Calculations on an O atom (bonded to 1 Al at 1.87 Å, 2 Hf at 2.08 to 2.56 Å and 1 Ti at 2.08 Å; bonded to the added Al; 2.0 Å into the monoclinic HfO2(010) from the electrode's outer plane) at Al on N's site (2.4 Å into the monoclinic HfO2(010) from the electrode's outer plane) in a stack of TiN(001)/m-HfO$_2$(010)/TiN(001) (+3.7 O/nm²) with PBEsol ΔSCF on r2SCAN geometries (remark: atoms' shifts narrowly missed their lab check; one small model of the interface; includes a wider rearrangement of the stack; atoms move off their sites) yield a ΔBE (O 1s, same atom, with defect minus without) of 0.80 eV, an initial-state contribution to the O 1s core-level shift relative to the same atom without the defect of 0.68 eV and a final-state contribution to the O 1s core-level shift relative to the same atom without the defect of 0.12 eV.
Calculations on Ti on Hf's site next to interstitial O in monoclinic HfO2 in P21/c (charge +2, atom: O with 2 O at 1.46 to 1.49 Å, 1 Ti at 2.20 Å and 1 Hf at 2.70 Å, part of the defect) with PBEsol ΔSCF on r2SCAN geometries (remark: such values missed their lab check; less sure, as charge may have moved towards the hole) yield an O 1s XPS chemical shift vs. the mean of all oxygen sites in the defect-free crystal of 5.17 eV.
Calculations on an O atom (bonded to 1 Ga at 1.85 Å, 1 Zn at 2.04 Å and 1 In at 2.05 Å; 2.5 Å from the defect's centre; 2.7 Å into the amorphous InGa3Zn2O8 from the interface) at an O vacancy (charge +2; 4.1 Å into the amorphous InGa3Zn2O8 from the interface) in a stack of amorphous HfO2 on amorphous InGa3Zn2O8 with r2SCAN ΔSCF on HSE06 geometries (remark: atoms' shifts narrowly missed their lab check; one small model of the interface; includes a wider rearrangement of the stack; atoms move off their sites) yield an O 1s XPS peak shift toward higher binding energy from the average position inside the amorphous InGa$_3$Zn$_2$O$_8$ before the defect is introduced of 0.55 eV.
With LAK ΔSCF on r2SCAN geometries, we obtain for an O atom (of a hydroxyl; neighbours Zn at 2.08 Å (which has 4 O), Zn at 2.13 Å (4 O), In at 2.17 Å (5 O); H at 0.971 Å; 0.97 Å from the defect) at interstitial H (charge -1; as a hydroxyl; nearest metals Zn at 2.5 Å, In at 2.6 Å, Zn at 2.6 Å, In at 3.0 Å and Zn at 3.0 Å) in amorphous InGaZnO4 of low density (4.75 g/cm³) (remark: a learned potential made the glass; it may ionize in a larger cell; metals trap two of the electrons, and in HSE06 such forms are almost never as stable as charge +1; without the cell's charged background, about 0.2 eV higher per unit of positive charge) an O 1s XPS binding energy shift vs. the mean over O atoms in the defect-free film of 1.76 eV.